Simulation summary

r²SCAN run on a-In-Zn-O (cation ratio In:Zn = 1:3), O atom (bonded to 1 In and 3 Zn; 3.14 Å from the defect) at an O vacancy with one H 3.2 Å away (charge -1; as H on metal; the missing O was bonded to 4 Zn; the metals nearest to the vacant site are Zn at 1.5 Å, Zn at 1.6 Å, Zn at 2.0 Å, Zn at 2.7 Å and Zn at 3.2 Å) (remark: not checked against measurements; a learned potential made the glass; it may ionize in a larger cell; metals trap two of the electrons, and in HSE06 such forms are almost never as stable as charge +1; without the cell's charged background, about 0.2 eV higher per unit of positive charge; with the core hole its sign may differ) finished: ΔEB(O 1s, initial state) with respect to the pristine-film O average = -0.38 eV, initial-state O 1s core-level shift (CLS) from the same atom's binding energy in the pristine structure = -0.23 eV
PBEsol on r2SCAN geometries run on added Ru atom in a-Zn2SiO4, mean over cells' lowest sites (remark: not checked against measurements; a learned potential made the glass) finished: charge-state transition level (3+/4+) referenced to the VBM = 0.33 eV, charge-state transition level (2+/3+) referenced to the VBM = 0.94 eV, charge-state transition level (+/2+) referenced to the VBM = 1.30 eV